Simulation summary

Crystal & Symmetry & Functional & Result \\
\hline
tetragonal ordered LiBeP0.5As0.5 & P4mm, tetragonal & DFT-r2SCAN & ΔEf -0.63 eV per atom \\
orthorhombic NbVB2 & Pmc21, orthorhombic & DFT-HSE06 & electronic density of states near the Fermi level (within about 0.2 eV) 0.171 states/eV per atom \\